First-principles data

At the LAK + Landauer transport level, the asymmetric 34.3° tilt grain boundary about [110], (-6 6 5)/(1 -1 -3) in bcc Mo (remark: the same calculation in r2SCAN missed its lab check) shows an area-normalized resistance of 1.07 fΩ m², a R̄ (incident from (-6 6 5) grain) of 55.0 %, a R̄ (incident from (1 -1 -3) grain) of 56.1 % and a specific Landauer conductance (per unit area) of 0.5192 ×10¹⁵ S/m². According to PBEsol, a random distribution of Nb on the Al sublattice of niobium trialuminide (space group I4/mmm, no. 139) (3.1 point defects per 100 sites of the D0₂₂ lattice, corresponding to 4% of the aluminum sites) has a closest Nb···Nb contact of 2.58 Å, a minimum Nb–Al nearest-neighbor distance of 2.62 Å and a closest Al···Al contact of 2.67 Å. At the transition-state theory on r2SCAN+rVV10 level, MoCl5 adsorbed on a full inhibitor layer of ethanol (bound by EtOH + OH* → C2H5O* + H2O; 5.4 per nm²) on a-Al2O3 with a surface OH coverage of 7.2 per nm² (cell footprint 1.11 nm²) (remark: not checked against measurements; one patch of a glass that a learned potential made; the slab has a lower form; with estimated vibrations) shows a molecular desorption activation energy from the local Arrhenius slope at 400 °C of 0.92 eV, a log₁₀ of the Arrhenius prefactor for desorption of the intact molecule, in s⁻¹, at 400 °C of 19.4, a log10(k_des/s⁻¹) for molecular desorption at 250 °C of 10.5 and a log10(k_des/s⁻¹) for molecular desorption at 400 °C of 12.5. At the a collision-limit estimate on ωB97M-V//PBE0-D3(BJ) level, the gas-phase reaction Se(iBu)Cl → SeCl + iBu (remark: not checked against measurements) shows an upper bound on log10(k∞/s⁻¹) at 200 °C of -9.6, an upper bound on log10(k∞/s⁻¹) at 300 °C of -4.6 and an upper bound on log10(k∞/s⁻¹) at 400 °C of -1.1. According to RPBE + transition-state theory with a kT/h prefactor, a threefold-coordinated Ge with two Si and one Ge neighbours and an unpaired dangling bond, near SiO2 on relaxed Si0.5Ge0.5(001) (0.9 Å into the Si0.5Ge0.5 from interface 1, total charge 0, reaction: Ge• + HF → Ge-F + H) (remark: one path at one site in one model; the released atom ends up bonded, not free; not checked against measurements) has a log10 of the zero-point-energy-corrected forward reaction frequency in Hz (s⁻¹) at 125 °C of 1.0 and a log10 of the zero-point-energy-corrected forward reaction frequency in Hz (s⁻¹) at 400 °C of 6.1. According to r2SCAN with HSE06 band edges, the Al_Zr defect in tetragonal zirconium dioxide (remark: the host's gap may be too narrow; the carriers probably lie mostly on the host's atoms; this method missed its lab check) has a (2+/+) charge transition level above the VBM of 1.12 eV, a (2+/+) charge transition level below the CBM of 4.58 eV, a (+/-) charge transition level above the VBM of 1.43 eV and a (+/-) charge transition level below the CBM of 4.28 eV. According to one-shot HSE06 on r2SCAN+rVV10 orbitals and geometries, an unsupported (110) nanosheet comprising 8 cationic layers of m-HfO2 (P21/c) (38 Å² surface cell, 2 H2O added to each of the top and bottom faces) (remark: not checked against measurements; sensitive to the arrangement of H) has an ionisation energy change ΔIE from the bare film (bulk band-edge reference, two-face average) of -0.46 eV. According to r2SCAN, an O atom (bonded to 3 Ga; 4.00 Å from the defect) at an O vacancy (charge +2; the missing O was bonded to 3 Ga and 1 Zn; nearest metals Ga at 2.1 Å, Ga at 2.3 Å, Ga at 2.8 Å, Zn at 2.9 Å and Ga at 3.1 Å) in amorphous Ga-Zn-O with Ga:Zn = 5:1 (remark: such values missed their lab check; a learned potential made the glass; includes a lasting rearrangement of the glass) has a C_Q(¹⁷O) of 5.72 MHz and an asymmetry ηQ of the quadrupole coupling tensor of 0.50. According to ωB97M(2)//PBE0-D3(BJ), the gas-phase reaction SeH(NiPr2) → SeH(NHiPr) + propene (remark: not checked against measurements) has a one-step activation enthalpy at 298 K of 268.2 kJ/mol. At the HSE06 on r2SCAN+rVV10 geometries level, In/Nb co-doped orthorhombic Pbcn HfO2 with 6.25% In and 6.25% Nb on the cation sites (fully relaxed, single Hf28In2Nb2O64 SQS) (remark: not checked against measurements) shows a calculated VBM–CBM gap (counting any defect levels) of 5.2 eV. At the binary-encounter-Bethe (BEB) theory on Hartree-Fock orbitals with an ωB97M-V threshold level, gaseous RhCp(CO)(NCMe) (name: (acetonitrile)(carbonyl)(cyclopentadienyl)rhodium) (remark: not checked against measurements; Hartree-Fock's electronic state may differ from DFT's) shows a peak value of the total electron ionisation cross-section Q_ion of 25.8 Å² and an electron energy at which the ionization cross section peaks of 78 eV. According to optB88-vdW//rev-vdW-DF2, the loss of one O atom from adsorbed WOF to the W(110) surface, leaving WF* and O* (remark: this method puts whole depositions too far uphill) has a ΔrE for separately adsorbed species of -0.08 eV. According to LAK on r2SCAN geometries, an In atom (bonded to 5 O; 2.84 Å from the defect) at interstitial H (charge -1; as a hydroxyl; nearest metals Zn at 2.5 Å, In at 2.6 Å, In at 2.8 Å, In at 2.9 Å and In at 2.9 Å) in amorphous In-Zn-O with In:Zn = 5:1 (remark: such values missed their lab check, which had only other elements; a learned potential made the glass; it may ionize in a larger cell; metals trap two of the electrons, and in HSE06 such forms are almost never as stable as charge +1; includes a lasting rearrangement of the glass; the sign means little, as η is near 1) has an indium-115 quadrupolar coupling C_Q of -326 MHz. At the RPBE + Boltzmann transport level, V2B3 (space group Cmcm, no. 63) (remark: the same calculation in r2SCAN missed its lab check) shows an a-axis phonon-limited resistivity at 673 K of 38.8 uOhm cm, an electron-phonon resistivity at 673 K along [010] of 47.5 uOhm cm, a ρph along the c axis at 673 K of 30.5 uOhm cm and a ρph,avg at 673 K (average over directions) of 37.7 uOhm cm. According to r2SCAN, a Ga atom (neighbours O at 1.78, 1.89 and 1.92 Å; nearest metal Ga at 2.97 Å; 1.65 Å from the defect) with the most spin in its sphere at an O vacancy (charge +1; the missing O was bonded to 4 Ga; nearest metals Ga at 1.7 Å, Ga at 2.1 Å, Ga at 2.2 Å, Ga at 2.3 Å and Ga at 3.3 Å) in Ga2O3 in the amorphous phase (remark: a learned potential made the glass; this form is never the stable one in HSE06) has a s contribution to the local spin moment in the PAW sphere of 0.140 electrons, a p component of the local spin magnetization in the PAW sphere of 0.123 electrons and a d-orbital spin population in the atom's PAW sphere of 0.002 electrons. At the LAK on r2SCAN geometries level, an O atom (bonded to 2 In and 2 Zn; 3.20 Å from the defect) at an O vacancy (charge 0; the missing O was bonded to 1 In, 1 Ga and 2 Zn; nearest metals Ga at 1.7 Å, Zn at 1.8 Å, Zn at 1.9 Å, In at 2.6 Å and Ga at 3.3 Å) in amorphous In-Ga-Zn oxide (In:Ga:Zn = 3:1:2) (remark: such values missed their lab check; a learned potential made the glass) shows a C_Q(¹⁷O) of -1.63 MHz. At the PBEsol level, the Σ21[11-2](4-21) symmetrical tilt grain boundary in face-centered cubic silver (remark: not checked against measurements) shows a separation energy of 1.85 J/m². At the r2SCAN with a full core hole level, an O atom (neighbours Ga at 1.84 Å (which has 4 O), In at 2.08 Å (5 O), In at 2.13 Å (5 O)) in non-crystalline In–Ga–Zn oxide with [In]:[Ga]:[Zn] = 10:1:1 (defect-free, melt-quenched sample 1, broadened by 1 eV, energy scale aligned to the experimental peak of ZnO) (remark: such values missed their lab check; a learned potential made the glass) shows an E_onset (O K-edge, σ = 0.25 Mb) of 531.69 eV, a center of mass of the O K-edge XAS spectrum between 528 and 548 eV of 538.57 eV, a X-ray absorption peak energy Ep (O K edge, 1st of 2 peaks) of 534.0 eV and an O K-edge absorption peak energy (2nd of 2 peaks) of 540.0 eV. According to r2SCAN, an added oxygen atom in amorphous Ti35Al15N50 (average over simulation cells, zero-point energy not included) (remark: not checked against measurements; a most stable site has a host atom moved to another place, and a lower one may have been missed; a learned potential made the glass) has an energy of solution per solute atom at the most favorable site with respect to gas-phase triplet O2 of -5.28 eV. According to DD-PBE0 on HSE06 geometries, a F_O-H_i pair in α-quartz silica (defect charge -1, electron spin 1/2, point symmetry ~C1) (remark: this charge is never the stable one) has a sum of F atomic spin populations of 0.04 electrons, a sum of H atomic spin populations of 0.24 electrons, a sum of O atomic spin populations of 0.20 electrons and a sum of Si atomic spin populations of 0.53 electrons. According to r2SCAN, the Na_i defect in carbon (space group Fd-3m, no. 227) has a Bader charge on Na for defect charge state q = +1 of 0.74 e and a Bader charge on Na for defect charge state q = 0 of 0.74 e. According to r2SCAN-D4/SMD//B3LYP-D4, the aqueous reaction H2O2 + GeCl3(OGeH3) → GeCl3(OOH) + GeH3(OH) (undissociated molecules at 1 mol/L in pure water, no explicit solvent) (remark: checked against only a few measurements) has a Gibbs free energy change for the reaction at 25 °C of 25.1 kJ/mol. According to ωB97M-V//ωB97X-D3(BJ), the gas-phase ion-pair formation e⁻ + Ti(C5Me5)(OMe)3 → Ti(OMe)3⁺ + C5Me5⁻ + e⁻ (remark: not checked against measurements) has a thermochemical threshold at 0 K of 8.36 eV. At the scalar-relativistic r2SCAN level, a free pair of neutral arsenic and krypton atoms (lowest-energy spin-unrestricted solution found) shows a twice the total spin projection (2S_z) at 0.3 Å of 1, a twice the total spin projection (2S_z) at 0.35 Å of 1, a twice the total spin projection (2S_z) at 0.4 Å of 1, a twice the total spin projection (2S_z) at 0.45 Å of 1, a twice the total spin projection (2S_z) at 0.5 Å of 3 and a twice the total spin projection (2S_z) at 0.6 Å of 3. At the HSE06+rVV10 on r2SCAN+rVV10 geometries level, single Fe atom on freestanding 1H-phase WS2 monolayer with both S atoms removed from each of two neighbouring columns (remark: not checked against measurements; assumes that the spin changes freely) shows a trans-sheet penetration energy barrier measured from the as-landed position of 2.91 eV. According to ωB97M(2)//PBE0-D3(BJ), the gas-phase reaction SbH2(SiMe3) → SbH + SiHMe3 (remark: not checked against measurements) has a reaction enthalpy at 298 K of 124.1 kJ/mol. At the HISS level, the O-site F dopant in amorphous InGaZnO (In/Ga/Zn = 4/1/1) (for EF at the conduction band minimum and ½F2 and ½O2 reservoirs, at the oxygen site formerly bound to gallium at 1.85 and 1.87 Å and indium at 2.13 Å) (remark: a learned potential made the glass; not checked against measurements; one site in one model) shows an E^f (q = +1) of -0.40 eV. According to optB88-vdW//rev-vdW-DF2, Rh(111) with adsorbed cyclo-CH(O)CH2CH2CHCHCH2CH2CH (remark: the same calculation in rev-vdW-DF2 missed its lab check) has a formation energy relative to H2O(g), CH4(g) and H2(g) of 6.86 eV. According to HSE06, a N_C-V_Si pair in 4H-silicon carbide (space group P6_3mc, no. 186) (4H polytype, charge 0, spin 3/2, on the hexagonal site of C and the quasi-cubic site of Si, about Cs symmetry, nucleus: C with 4 Si at 1.88 to 1.91 Å, 2.92 Å from the atom with the most spin, mean of 2 alike) (remark: a state with opposed spins is lower; not HSE06's ground state) has a ¹³C Fermi contact term a of 7.05 MHz, a dipolar part of the ¹³C hyperfine interaction, (A∥ − A_iso)/2 of 1.60 MHz, a net spin within the atom's Voronoi cell of 0.043 electrons, an atomic s spin population ρs (PAW sphere) of 0.004 electrons and an integrated p spin density inside the atomic PAW sphere of 0.024 electrons. At the r2SCAN level, antipolar orthorhombic (Pbca) Hf0.5Zr0.5O2 with Sc on 6.25% of the cation sites and compensating vacancies on 1.56% of the O sites (clamped to the polar phase's (111) plane at -1% biaxial strain, in its own lowest orientation, one quasi-random Hf15Zr15Sc2O63 cell) (remark: not checked against measurements) shows a shortest pseudocubic lattice parameter of 5.009 Å, a pseudocubic lattice parameter bpc, with apc ≤ bpc ≤ cpc of 5.081 Å and a longest cell edge in the pseudocubic setting of 5.223 Å. At the r2SCAN level, an O atom (bonded to 2 In and 1 Ga at 1.87 to 2.11 Å) in amorphous InGaZnO4 of low density (5.53 g/cm³) (defect-free, quenched sample 4) (remark: such values missed their lab check; a learned potential made the glass) shows a C_Q(¹⁷O) of 2.44 MHz and an asymmetry ηQ of the quadrupole coupling tensor of 0.86. According to PBEsol, wurtzite AlN with Be on 4.17% of the cation sites and Ge on 4.17% of the cation sites (stress-free, one quasi-random Al44Be2Ge2N48 cell) (remark: not checked against measurements) has a lattice parameter a of 3.103 Å and a lattice parameter c of 4.972 Å.